1. Zr₂ScYAs₄ in P2/m: r2SCAN abs. cross section per particle volume (small sphere in water, 400–700 nm) 13 μm²/μm³, abs. cross section per particle volume (small sphere in water, 700–1350 nm) 12 μm²/μm³
2. V₄InSe₈ in F4̄3m: r2SCAN+SOC m_orb(V) for M ∥ [1 1̄ 1] -0.017 Bohr magnetons, m_orb(V) for M ∥ [110] -0.021 Bohr magnetons